Calculated properties

- β-MoGe2, uniaxially strained by -3.6% along [100]: DFT (r2SCAN) calculated band gap 0.00 eV; vs measured: unstrained MoGe2 (phase not stated): band gap = 0 eV (metallic, no gap)
- L12 TiAl3 (Pm-3m, #221), biaxially strained by -0.5% in the (001) plane: DFT (PBEsol) lowest optical phonon at the zone centre (negative if imaginary) 262.3 cm⁻¹
- MgCu3S2Te2 (R3m): DFT (r2SCAN) volume 22.1 Å³/atom
- tetragonal Cu2InBS4 (I-4, #82): hybrid DFT (HSE06) calculated band gap 2.47 eV
- tetragonal CdAg2VS4 (I-4, #82): PET-OMat-S (machine-learned potential) shear modulus (Hill average) 14.94 GPa, Young's modulus (Hill average) 41.16 GPa, elastic constant C11 70.74 GPa, elastic constant C12 49.04 GPa, elastic constant C13 49.97 GPa, elastic constant C33 65.96 GPa
- CrB-type ScSi: hybrid DFT (HSE06) density of states within about 0.4 eV of the Fermi level 0.394 states/eV per atom
- monoclinic Ca6Se3O2 (C2/m, #12), biaxially strained by +1% in the (001) plane: evGW@r²SCAN calculated smallest direct gap 2.118 eV
- tetragonal BaSr3S4 (P4/mmm, #123): DFT (PBEsol) static dielectric constant 12.9
- Cu2CdSnS2Te2 (Fmm2): hybrid DFT (HSE06) calculated band gap 0.62 eV
- trigonal Hg4SiGe3Te4 (P3m1, #156), biaxially strained by -0.75% in the (0001) plane: DFT (PBEsol) calculated band gap 0.00 eV
- Cd2Mg2STe2Se (Amm2): DFT (PBEsol) volume 29.3 Å³/atom
- tetragonal ScTi2PdN (I4/mcm, #140): hybrid DFT (HSE06) calculated band gap 0.00 eV